Simulation summary

LiBa<sub>3</sub>SrBi<sub>3</sub>O<sub>12</sub> (space group R-3m) by r2SCAN0 (remark: doubtful: it includes the strain energy of another functional's geometry) => alloy formation enthalpy from the Im-3m parent compounds LiBa<sub>4</sub>Bi<sub>3</sub>O<sub>12</sub> and LiSr<sub>4</sub>Bi<sub>3</sub>O<sub>12</sub> 1.157 meV per atom